DFT results

Compound  Symmetry  Case  Functional  Remark  Result
α-cristobalite SiO2(101) with 4.9 single silanols per nm²  -  etch step (*NH)2(*O)SiF + CH3F(g) → (*NH)(*O)SiF2 + *NH(CH3) (CH3F breaking the Si-N back bond; NH in place of two of the site's O neighbours), 1.63 nm² cell  transition-state theory on HSE06-D3(BJ)//r²SCAN+rVV10  r2SCAN+rVV10 missed its lab check on barriers; a lower path may exist  log10 r (r in s⁻¹ per free site) from the gas phase at 1 Torr, 25 °C -46.9; log10 r (r in s⁻¹ per free site) from the gas phase at 1 Torr, 250 °C -26.1; log10 r (r in s⁻¹ per free site) from the gas phase at 1 Torr, 600 °C -14.9; log10 k_ads→TS (s⁻¹) at 25 °C, adsorbed state as reactant -44.1; log10 k_ads→TS (s⁻¹) at 250 °C, adsorbed state as reactant -20.4; log10 k_ads→TS (s⁻¹) at 600 °C, adsorbed state as reactant -7.8
diamond cubic Si  Fd-3m  B on Si's site next to Pt on Si's site, charge 0, spin 1/2, about C3v symmetry, nucleus: Si with 1 B at 2.07 Å and 3 Si at 2.38 to 2.40 Å, 2.07 Å from the atom with the most spin, mean of 3 alike  PBEsol on HSE06 geometries  rough, as it's sensitive to the k-mesh; the isotropic part lacks core polarization  isotropic hyperfine constant a(²⁹Si) 6.89 MHz; ²⁹Si dipolar hyperfine coupling T (A∥ = a_iso + 2T) 0.33 MHz